Calculated properties

fcc Cu Σ11 (113)[1-10] symmetric tilt grain boundary containing O solute (0.85 nm² per solute atom) was studied in GGA-PBEsol (remark: the same calculation in r2SCAN missed its lab check), where its E_seg at the most stable segregation site, relative to an interstitial site in bulk Cu (negative if bound) equals -0.74 eV.